Simulation summary

At the PET-MAD-S 1.6 (machine-learned potential) level, BaY3Ru [Pmma, no. 51] shows a bulk elastic modulus of 24 GPa. According to GAM, the (11-20) surface of RaPbTeO6 [P312] (11.0 Å film) has a calculated direct gap E_g,dir of 1.554 eV.